Calculated properties

compound, symmetry, method, remark, result
ScNi2In, Fm-3m, r2SCAN, not checked against measurements, electron-phonon coupling constant λ 0.340; transport electron-phonon coupling constant λ_tr 0.382; logarithmic average phonon energy ω_log 13.1 meV
L12 MgAg3, Pm-3m, r2SCAN, not checked against measurements, electron-phonon coupling constant λ 0.200; transport electron-phonon coupling constant λ_tr 0.210; logarithmic average phonon energy ω_log 12.8 meV
cuprostibite (dicopper antimonide), -, r2SCAN, not checked against measurements, electron-phonon coupling constant λ 0.315; transport electron-phonon coupling constant λ_tr (along a) 0.361; transport electron-phonon coupling constant λ_tr (along c) 0.308; logarithmic average phonon energy ω_log 11.4 meV